Calculated properties

Within PBEsol, substitutional Al on the Ni site in cubic Laves phase ScNi₂ (on 1 of 16 sublattice sites) is found to have a DOS near E_F (about ±0.4 eV) of 0.743 states/eV per atom.